Calculated properties

We ran DFT (PBEsol) on CaMgAgGa in F-43m and found that its density of states within about 0.2 eV of the Fermi level is 0.471 states/eV per atom, its mean Fermi velocity is 7.406 10⁵ m/s, its shear modulus (Hill average) is 21.78 GPa, its Young's modulus (Hill average) is 57.29 GPa, its elastic constant C11 is 68.25 GPa and its elastic constant C12 is 43.33 GPa.
We ran HSE06 hybrid DFT on intermetallic Mo2Cr3Fe in R-3m, rhombohedral (-3% uniaxial strain parallel to [11-20]) and found that its density of states within about 0.2 eV of the Fermi level is 0.710 states/eV per atom, its energy relative to the unstrained cell is 8.977 meV/atom and its uniaxial stress, positive in tension is -8.069 GPa.
We ran MS0 on LiMoOsAl in F-43m (-2.4% biaxial strain in the (001) plane) and found that its density of states within about 0.2 eV of the Fermi level is 0.103 states/eV per atom, its energy relative to the unstrained cell is 13.98 meV/atom and its mean in-plane stress, positive in tension is -6.668 GPa.
We ran DFT (PBEsol) on the tantalum germanide Ta2Ge3 in I4/mmm, tetragonal and found that its density of states within about 0.2 eV of the Fermi level is 0.444 states/eV per atom, its Drude plasma energy (mean over directions) is 4.464 eV, its Drude plasma energy (in the basal plane) is 3.713 eV, its Drude plasma energy (along c) is 5.676 eV, its resistivity times mean free path, ρλ (mean over directions) is 14.64 10⁻¹⁶ Ω m² and its resistivity times mean free path, ρλ (in the basal plane) is 19.45 10⁻¹⁶ Ω m².